Mo(CO)6 adsorbed on a full inhibitor layer of 1,2,4-triazole (bound by triazole → C2H3N3*; 2.6 per nm²), less one molecule per cell, on clean Mo(110) (slab cell with a surface area of 1.54 nm²) was studied in rev-vdW-DF2//r2SCAN+rVV10 (remark: not checked against measurements; the adsorbed molecule has taken so much charge that it has all but reacted), where its molecular E_ads, negative for exothermic adsorption equals -3.72 eV.
Within HSE06-D3(BJ)//r2SCAN+rVV10, methoxo(methyl)bis(methylcyclopentadienyl)hafnium adsorbed on a full inhibitor layer of ethanol (bound by EtOH + OH* → C2H5O* + H2O; 5.9 per nm²), less one molecule per cell, on amorphous HfO2 with 6.7 OH per 100 Å² of surface (slab cell with a surface area of 1.19 nm²) (remark: not checked against measurements; one patch of a glass that a learned potential made) is found to have a molecular E_ads, negative for exothermic adsorption of -1.03 eV.
HfCl4 adsorbed on a full inhibitor layer of ethanol (bound by EtOH + OH* → C2H5O* + H2O; 3.4 per nm²), less one molecule per cell, on amorphous MoO3 with 4.1 OH per nm² (a model of molybdenum's native oxide) (1.46 nm² cell) was studied in rev-vdW-DF2//r2SCAN+rVV10 (remark: not checked against measurements; one patch of a glass that a learned potential made), where its molecular E_ads, negative for exothermic adsorption equals -1.35 eV.
Within rev-vdW-DF2//r2SCAN+rVV10, tetrakis(dimethylamido)hafnium adsorbed on a full inhibitor layer of aniline (bound by aniline + OH* → C6H6N* + H2O; 3.3 per nm²) on (0001)-oriented hexagonal La2O3 with a hydroxyl-terminated surface carrying 10.0 OH sites per nm² (slab cell with a surface area of 1.20 nm²) (remark: not checked against measurements; the slab has a lower form; the surface has many forms, and lower ones may exist) is found to have a molecular E_ads, negative for exothermic adsorption of -0.66 eV.
H2 adsorbed on β-Si3N4(0001) with 6.0 OH and 6.0 NH per nm², carrying the product of O-H* + Mo(NtBu)2(NMe2)2 → O-Mo(NtBu)2(NMe2)* + HNMe2 (slab cell with a surface area of 1.50 nm²) was studied in ωB97M-V//r2SCAN+rVV10 (remark: not checked against measurements; the precursor's own reaction is doubtful; the slab has a lower form), where its molecular E_ads, negative for exothermic adsorption equals -0.09 eV.
Within optB88-vdW//r2SCAN+rVV10, tetrakis(dimethylamido)hafnium adsorbed on a full inhibitor layer of aniline (bound by aniline → C6H6N* + ½ H2; 3.4 per nm²) on clean tungsten-terminated WC(0001) (slab cell with a surface area of 0.88 nm²) (remark: not checked against measurements; crowded by its periodic images; the layer has a lower form) is found to have a molecular E_ads, negative for exothermic adsorption of -1.23 eV.
Within optB88-vdW//r2SCAN+rVV10, bis(ethylcyclopentadienyl)ruthenium adsorbed on a full inhibitor layer of (dimethylamino)trimethylsilane (bound by SiMe3(NMe2) → SiC3H9* + C2H6N*; 0.7 per nm²) on dried a-SiO2 with strained, exposed Si sites and 1.4 free OH/nm² (slab cell with a surface area of 1.45 nm²) (remark: not checked against measurements; one patch of a glass that a learned potential made; the slab has a lower form) is found to have a molecular E_ads, negative for exothermic adsorption of -1.35 eV.
Bis(acetylacetonato)dicarbonylruthenium adsorbed on a full inhibitor layer of butanethiol (bound by BuSH → C4H9S* + ½ H2; 6.1 per nm²), less one molecule per cell, on clean Cu(111) (slab cell with a surface area of 1.48 nm²) was studied in optB88-vdW//r2SCAN+rVV10 (remark: not checked against measurements), where its molecular E_ads, negative for exothermic adsorption equals -1.22 eV.
Within r2SCAN+rVV10, (diisopropylamino)silane adsorbed on a full inhibitor layer of butanethiol (bound by BuSH → C4H9S* + ½ H2; 6.1 per nm²) on clean W(110) (slab cell with a surface area of 1.48 nm²) (remark: not checked against measurements) is found to have a molecular E_ads, negative for exothermic adsorption of -0.37 eV.
Bis(ethylcyclopentadienyl)ruthenium adsorbed on a full inhibitor layer of (dimethylamino)trimethylsilane (bound by SiMe3(NMe2) + H* → SiC3H9* + C2H7N; 2.3 per nm²) on hydroxylated rutile SnO2(110) with terminal and bridging OH at 4.7 and 4.7 per nm² respectively (slab cell with a surface area of 1.29 nm²) was studied in r2SCAN+rVV10 (remark: not checked against measurements; sensitive to the slab's thickness), where its molecular E_ads, negative for exothermic adsorption equals -0.51 eV.
Within rev-vdW-DF2//r2SCAN+rVV10, H2 adsorbed on amorphous Al2O3 with 7.2 OH per nm², carrying the product of O-H* + Ru(EtCp)(dmpd) → O-Ru(EtCp)* + Hdmpd (1.11 nm² cell) (remark: not checked against measurements; a bond of the adsorbed molecule is much longer than in the gas; one patch of a glass that a learned potential made; the slab has a lower form) is found to have a molecular E_ads, negative for exothermic adsorption of -0.15 eV.
Within r2SCAN+rVV10, tetrakis(dimethylamido)hafnium adsorbed on a full inhibitor layer of aniline (bound by aniline + OH* → C6H6N* + H2O; 4.9 per nm²), less one molecule per cell, on hydroxylated w-ZnO(0001) with 5.6 bridging OH nm⁻² (slab cell with a surface area of 1.44 nm²) (remark: not checked against measurements; the polar slab has an unscreened field) is found to have a molecular E_ads, negative for exothermic adsorption of -0.70 eV.